{"formula": "LiCaBO3", "sg": "P63/m", "xc": "r²SCAN", "ρ [g/cm³]": 2.57, "cohesive energy [eV/atom]": 5.90}
{"formula": "trigonal Cd2RbSbTe", "sg": "P3m1, trigonal", "case": "temperature: 600", "xc": "PET-MAD, anharmonic (SCPH), on a structure that the potential relaxed and DFT didn't", "static frequency of the softest supercell mode at 600 K from SCPH with an MLIP [cm⁻¹]": 12, "static-limit frequency of the lowest-lying mode that doubles the unit cell, from SCPH at 600 K with a machine-learned force field [cm⁻¹]": 22, "static ω(Γ) of the lowest optical branch at T = 600 K (SCPH, MLIP) [cm⁻¹]": 34, "static frequency of the lowest-lying zone-centre optic mode, provided it is polar, at 600 K by SCPH with a machine-learning interatomic potential [cm⁻¹]": 34, "degree of anharmonicity σ at 600 K from SCPH with a machine-learning potential": 0.42, "equilibrium volume at 600 K (SCPH, MLIP) [Å3/atom]": 36.44}
{"formula": "NbGa3", "sg": "I4/mmm", "xc": "GGA-PBEsol", "mean linear thermal expansion coefficient at 300 K (full QHA, PBEsol) [ppm/°C]": 12.0, "proportion of the expansion from γ > 0 modes offset by γ < 0 modes at 300 K in PBEsol [%]": 0.0, "PBEsol product Bα_L² of the 0 K bulk modulus and the squared mean linear expansivity at 300 K [J/(m³ K²)]": 17.1}
{"formula": "rhombohedral Lu2B2N", "sg": "R-3m, rhombohedral", "xc": "r²SCAN", "ρ [g/cm³]": 10.71, "formation energy with respect to competing phases [meV/atom]": 53, "cohesive energy [eV/atom]": 6.40, "N(EF) [per eV per atom]": 0.21}
{"formula": "cubic Pt6IrMg", "sg": "Fm-3m, cubic", "xc": "r²SCAN", "ρ [g/cm³]": 19.17, "formation energy with respect to competing phases [meV/atom]": 19, "cohesive energy [eV/atom]": 5.68, "N(EF) [per eV per atom]": 1.08}
{"formula": "cubic RhBiS", "sg": "P213, cubic", "xc": "r²SCAN", "static dielectric constant ε0": 32.3}
{"formula": "NbRh", "sg": "P4/mmm", "xc": "PBEsol, harmonic", "softest optical mode frequency at q = 0 in GGA-PBEsol (negative if unstable) [cm⁻¹]": 157, "highest Γ-point phonon frequency without LO-TO splitting (PBEsol) [cm⁻¹]": 221, "min ωph(q) over cell-doubling q (PBEsol, < 0 if imaginary) [cm⁻¹]": 91, "most negative phonon frequency (PBEsol, 0 if no imaginary modes) [cm⁻¹]": 0, "PBEsol highest phonon frequency ω_max [cm⁻¹]": 259, "PBEsol mean phonon frequency ⟨ω⟩ [cm⁻¹]": 154}
{"formula": "Ca4TiN4", "sg": "P-1", "case": "start: r²SCAN", "xc": "GW (G0W0 from r2SCAN)", "calculated bandgap [eV]": 2.61}
{"formula": "monoclinic KSeO2Cl", "sg": "P21/m, monoclinic", "xc": "r²SCAN", "maximum phonon frequency ω_max at the Gamma point (no NAC) [cm⁻¹]": 910, "wavenumber of the most intense Raman band in the 120–400 cm⁻¹ region [cm⁻¹]": 151, "Raman efficiency of the most intense line between 120 and 400 cm⁻¹ [10⁻⁹ per cm and steradian]": 5464.6, "total Raman scattering efficiency in the 120–400 cm⁻¹ range (excluding LO modes) [10⁻⁹ per cm and steradian]": 6340.8, "Raman area ratio A_peak/A_total (strongest peak within 120–400 cm⁻¹ over full spectrum) [%]": 17}
{"formula": "hexagonal CdNaP", "sg": "P63/mmc, hexagonal", "xc": "r2SCAN+rVV10, averaged at 300 K", "average effective mass of holes [m₀]": 0.40}
{"formula": "monoclinic In2YNa3O6", "sg": "C2/m, monoclinic", "xc": "an optimally tuned hybrid (PBE-based)", "optimally tuned αSR [%]": 24.0, "WF spread Ω for the orbital used to tune the hybrid [Å²]": 3.46}
{"formula": "LiTlO2", "sg": "Fd-3m", "xc": "r²SCAN", "electronic contribution to the dielectric constant": 4.91, "min. optical phonon freq. [cm⁻¹]": -119, "highest optical phonon frequency for q → 0 including the nonanalytic term [cm⁻¹]": 488}
{"formula": "rhombohedral FeLi2IO6", "sg": "R-3, rhombohedral", "xc": "r2SCAN+U", "ρ [g/cm³]": 4.86, "formation energy with respect to competing phases [meV/atom]": 7}
{"formula": "monoclinic KSbS2", "sg": "C2/c, monoclinic", "xc": "r2SCAN+rVV10", "K0 [GPa]": 21}
{"formula": "KRa2LaO4", "sg": "Cmmm", "xc": "r²SCAN", "static dielectric constant ε0": 39.5}
{"formula": "rhombohedral In2ScSe2", "sg": "R-3m, rhombohedral", "xc": "r2SCAN+rVV10", "cell volume per atom [Å3/atom]": 25.5}